Calculated properties

compound & system & method & remark & infrared intensity (per cell, field normal to the surface) [km/mol] \\
\hline
OH-terminated α-cristobalite SiO2(101) with 4.9 single Si-OH groups per nm² & band of the umbrella of CH3 bonded to C (one mode per cell) at the reacting site after the step O-H* + Si(nPr)Cl3 → O-Si(nPr)Cl2* + HCl, 1.6 nm² per periodic cell & rev-vdW-DF2 & not checked against measurements; the product may have lower forms & 1.4 \\
β-Si3N4(0001) with 6.0 NH2 and 6.0 NH per nm² & band of the wag of CH2 bonded to C and N (mixed with the umbrella of CH3 bonded to C; 2 modes per cell) at the reacting site after the step N-H* + Hf(NEtMe)4 → N-Hf(NEtMe)3* + HNEtMe, 1.5 nm² cell & r2SCAN+rVV10 & not checked against measurements; the product may have lower forms & 0.9 \\
H-terminated Si(111) (one H per surface Si atom) & band of the rock of CH3 bonded to Si (mixed with the antisymmetric Si-C stretch of CH3 bonded to Si; the 3rd highest in wavenumber of 3 such; 3 modes per cell) at the reacting site after the step Si-H* + SiMe3(NMe2) → Si-SiMe3* + HNMe2, 1.2 nm² per periodic cell & rev-vdW-DF2 & not checked against measurements; the product may have lower forms & 0.0 \\